Q: What does RPBE//rev-vdW-DF2 give for the reaction Sc(CH3)Cp2* → ScCp2* + CH3* on Al/Sc-terminated Al3Sc(111) (remark: the barrier may be far too high, as the path may not begin at the reactant's lowest pose; the saddle is mainly another motion than the bond's breaking)?
A: The activation barrier from the adsorbed reactant is 0.55 eV.

Q: What does RPBE//rev-vdW-DF2 give for SiH3Cl(ads) → SiH2Cl(ads) + H(ads) on C54-TiSi2(131) (Si/Ti termination, a < b < c) (remark: it probably has a faster way to split)?
A: The activation barrier from the adsorbed reactant is 0.01 eV and the energy of the transition state relative to the gas-phase reactant is -0.69 eV.